compound, system, method, remark, result
the reaction cyclo[CCCH2CH2CH(O)CCHCH]* → CHCHCCH(O)CH2CH2CC* on Ir(100), -, RPBE//rev-vdW-DF2, not checked against measurements, energy of reaction with all species adsorbed separately -0.90 eV
the reaction CH3N(CH2)CH3* → CH3N(CH2)CH2* + H* on Al/Cu-terminated θ-CuAl2(101), -, optB88-vdW//rev-vdW-DF2, not checked against measurements, energy of reaction with all species adsorbed separately 0.47 eV
reaction Al(CH3CH(CH2)CH3)(CH3)* → Al(CH3CH(CH2)CH3)* + CH3* on Al-terminated D023-ZrAl3(110), -, rev-vdW-DF2, this method puts whole depositions too far uphill, energy of reaction with all species adsorbed separately -0.05 eV
reaction Rh(acac)(cod)* + O* → Rh(cod)* + CH3C(O)2CHC(CH3)O* on Rh(211), "acac: acetylacetonate, cod: 1,5-cyclooctadiene", r2SCAN+rVV10//rev-vdW-DF2, this method puts whole depositions too far uphill; the slab's lower magnetic state isn't used, energy of reaction with all species adsorbed separately -0.06 eV
bromine transfer from adsorbed SiBr3N(CH3)2 to the Si-terminated HfSi(210) surface (b < c < a setting) to form adsorbed SiBr2N(CH3)2, -, rev-vdW-DF2, not checked against measurements; a bond is so stretched that an adsorbate may be little more than its pieces, energy of reaction with all species adsorbed separately -1.76 eV
non-crystalline SiO2 of normal mass density from a bond-switching simulation, "reaction Si-O + H2 → Si-H + H-O of one molecule with one Si-O bond, at one 1.61 Å bond picked as typical, with the attacked Si bonded to 4 O, and the leaving O to 2 Si at an angle of 146° to the bond", PBE0-D3(BJ) on r2SCAN+rVV10 geometries, the same calculation in r2SCAN+rVV10 missed its lab check on reaction energies; the glass is a bond-switching model, overall reaction energy from the free gas molecule and guest-free glass to the product (negative if downhill) 1.43 eV
dissociation of adsorbed SiCl2CH3 into adsorbed SiClCH3 and Cl on Ni/Si-terminated NiSi(010) (b < a < c setting), -, optB88-vdW//rev-vdW-DF2, not checked against measurements, energy of reaction with all species adsorbed separately -0.54 eV
surface step MoBr4* + SiCl3* → MoBr3* + SiBrCl3* at Si-terminated MoSi2(10-11) in its hexagonal phase, -, RPBE//rev-vdW-DF2, this method puts whole depositions too far uphill; the surface itself rearranges, energy of reaction with all species adsorbed separately -0.11 eV
the reaction Al(CH3CH(CH2)CH3)2(Me-amd)* → Al(CH3CH(CH2)CH3)2* + Me-amd* on Al/Ru-terminated RuAl(110), "Me-amd: N,N'-dimethylacetamidinate", rev-vdW-DF2, this method puts whole depositions too far uphill, energy of reaction with all species adsorbed separately -0.05 eV
*AlH(CH3)Cl → *Al(CH3)Cl + *H on Ni2Al3(10-11) (Al-terminated), -, r2SCAN+rVV10//rev-vdW-DF2, this method puts whole depositions too far uphill, energy of reaction with all species adsorbed separately 0.28 eV
the reaction N2H4* → NH2NH* + H* on Mo(110) precovered with 5.3 Cl per nm², 1.12 nm² cell, optB88-vdW//rev-vdW-DF2, "not checked against measurements; the layer rearranges into a higher form than its reference, and a lower one may exist", energy of reaction with all species adsorbed separately -0.89 eV
amorphous Ga2O3, "reaction Ga-O + HCl → Ga-Cl + H-O of one molecule with one Ga-O bond, at one 1.79 Å bond picked for a low transition state and for a low product, with the attacked Ga bonded to 4 O, and the leaving O to 2 Ga at an angle of 103° to the bond", r2SCAN+rVV10, this method missed its lab check on reaction energies; a learned potential made the glass; other bonds change too; the search is unsure in glasses with a metal; the molecule falls apart with no barrier; the attacked bond doesn't fully break, overall reaction energy from the free gas molecule and guest-free glass to the product (negative if downhill) -1.69 eV
reaction Al(CH3CH(CH2)CH3)2Cl* → Al(CH3CH(CH2)CH3)Cl* + CH3CH(CH2)CH3* on Al/Cu-terminated η2-CuAl(001) (axes b < c < a), -, rev-vdW-DF2, this method puts whole depositions too far uphill, energy of reaction with all species adsorbed separately -0.17 eV